First-principles data

RbBiGeS4 in #14 by DFT (r2SCAN) → theoretical smallest direct band-gap energy Eg,dir 2.38 eV